Simulation summary

Formula & Symmetry & System & Functional & Remark & Result \\
\hline
Fe$_2$PtNi$_5$ & Pbam, no. 55 & - & GGA-PBEsol & - & theoretical E$_{gap}$ 0.00 eV \\
AlSCl & P3m1 & sheet, 1 layer & HSE06+BSE & - & binding energy E$_b$ of the lowest-energy direct exciton 1.268 eV; E$_X$ (lowest bright state) 3.729 eV \\
K$_2$CdCl$_4$ & C2/m, no. 12 & - & r2SCAN-L & doubtful & directionally averaged hole effective mass (harmonic mean) 1.756 m_0 \\
AgInSe$_2$ & R$\bar{3}$m, no. 166 & - & LDA & - & density of states N(E) averaged over approximately E$_F$ ± 0.4 eV 0.368 states/eV per atom \\
Sr$_2$LaF$_8$ & Immm, no. 71 & (001) surface, thickness t = 18.2 Å & vdW-DF3-opt2 & - & WF 6.53 eV \\
Cd5HgSe4Te2 & P3m1 & neutral O interstitial, 36-atom cell & r²SCAN & - & maximum atomic displacement in the host lattice 1.182 Å \\
Ta$_5$As$_2$P$_3$ & P$\bar{6}$m2, no. 187 & boron substituting for phosphorus (site 2 of 2), substitution level 1/9 & GGA-PBEsol & - & ΔE$_{sub}$ 2.54 eV \\
K2Li2RhO4 & C2/m & - & HISS & - & theoretical HOMO-LUMO gap 2.201 eV; largest local spin magnetic moment μ$_{spin}$ 0.693 μB \\